HSE06 run on missing O atom with 2 H atoms added, near the boundary of amorphous Al2O3 on amorphous InGaZnO4, 1.6 Å from interface 2 on the amorphous InGaZnO4 side (remark: one site in one model; the glass itself may hold the carrier; the passivant doesn't stay bonded at the defect; a nearby site is lower; a lower state of another sort isn't counted; includes a wider rearrangement of the stack; an unsure charge correction; this method missed its lab check) finished: (+4/+2) charge transition level above the VBM of amorphous InGaZnO4 = 2.51 eV
HSE06 run on an O vacancy near the interface of amorphous SiO2 on amorphous InGaZnO4, 6.4 Å into the amorphous InGaZnO4 from interface 1, at a site bonded to 1 Ga + 1 In + 1 Zn (remark: one site in one model; a metastable level; the glass itself may hold the carrier; this method missed its lab check) finished: (+1/0) charge transition level above the VBM of amorphous InGaZnO4 = 2.18 eV, E_CBM(a-InGaZnO4) − ε(+1/0) = 0.45 eV, (+1/0) charge transition level above the VBM of amorphous SiO2 = 2.53 eV, E_CBM(a-SiO2) − ε(+1/0) = 4.94 eV